{"formula": "tetragonal Ni4PdPt3", "sg": "#139", "xc": "LDA", "density of states within about 0.2 eV of the Fermi energy [states/eV per atom]": 1.828, "spin polarisation in the vicinity of the Fermi level [%]": -37.25, "largest local magnetic moment (spin contribution) [μ_B]": 0.588}